Computed values

tetragonal Cu2SiO4 (I4_1/amd)
functional: r2SCAN+U
calculated smallest direct gap: 2.40 eV

SrMnO2(SO4) (P-1)
functional: r2SCAN+U
calculated smallest direct gap: 0.89 eV